Formula, Space group, System, Functional, Remark, ⁹¹Zr isotropic hyperfine coupling constant [MHz]
ordered Hf0.5Zr0.5O2, "Pc, No. 7", "W–F complex (W_Hf–F_O), polar orthorhombic phase, Hf and Zr in alternate (001) planes, charge +1, spin 1, on the O site with 2 Hf and 1 Zr at a mean 2.11 Å, about C1 symmetry, nucleus: Zr with 7 O at 2.03 to 2.29 Å, 3.38 Å from the atom with the most spin", DD-PBE0 on HSE06 geometries, hardly checked against measurements for such a metal; the isotropic part is numerically unsure by about 3 MHz; the isotropic part lacks core polarization, -8.15
monoclinic O2Zr, "P21/c, No. 14", "Mg–C complex (Mg_Zr–C_O), charge 0, spin 1, on the O site with 3 Zr at a mean 2.09 Å, about C1 symmetry, nucleus: Zr with 6 O at 2.04 to 2.32 Å and 1 C at 2.52 Å, 2.52 Å from the atom with the most spin", HSE06, the isotropic part is numerically unsure by about 3 MHz; the isotropic part lacks core polarization, -30.5